Within r²SCAN on r²SCAN+rVV10 geometries, the reaction Hf-O + HBr → Hf-Br + H-O of one molecule with one Hf-O bond in a-HfSiO$_{4}$ (at one representative 2.11 Å Hf–O bond, attacked Hf coordinated by 6 O, leaving O by 1 Si and 2 Hf at 92° and 135° to that bond) (remark: barely checked against measurements; a learned potential made the glass; probably about 0.2 eV too low, to judge by coupled cluster on molecules; the search is unsure in glasses with a metal; next to no barrier is left with zero-point energy; the attacked bond doesn't fully break) is found to have an E$_{TS}$ − E(lowest state of the molecule beside the bond) of 0.04 eV.
Rh(PF$_{3}$)$_{2}$* → Rh(PF$_{3}$)* + PF$_{3}$* on Rh(100) was studied in RPBE//rev-vdW-DF2 (remark: this method puts whole depositions too far uphill; a ligand is bound by another atom than usual), where its ΔE$_{r}$ (each adsorbed species calculated separately) equals -0.34 eV.
gaseous MoSCl2 (name: dichlorosulfidomolybdenum) was studied in G0W0@ωB97X-D3(BJ)//ωB97X-D3(BJ) (remark: not checked against measurements), where its ionization energy of occupied level 7, counted from the highest, degenerate levels grouped equals 12.2 eV, its ionization energy of occupied level 8, counted from the highest, degenerate levels grouped equals 12.6 eV, its ionization energy of occupied level 9, counted from the highest, degenerate levels grouped equals 13.0 eV, its ionization energy of occupied level 10, counted from the highest, degenerate levels grouped equals 13.1 eV, its ionization energy of occupied level 11, counted from the highest, degenerate levels grouped equals 13.6 eV and its ionization energy of occupied level 12, counted from the highest, degenerate levels grouped equals 13.9 eV.
The band of the symmetric C-H stretch of CH3 bonded to C (mixed with the symmetric C-H stretch of CH2 bonded to C and O; one mode per cell) at the reacting site after the step O-H* + SiMe3(OEt) → O-SiMe2(OEt)* + CH4 on amorphous SiO2 with 4.1 OH per nm² (1.5 nm² cell) was studied in r²SCAN+rVV10 (remark: such values missed their lab check in r2SCAN+rVV10; one small patch, and a learned potential made the glass; the product may have lower forms), where its wave number (harmonic) equals 3027 cm⁻¹, its anharmonic wavenumber estimated from a Morse potential equals 2901 cm⁻¹ and its harmonic wavenumber after deuteration (H → D) equals 2175 cm⁻¹.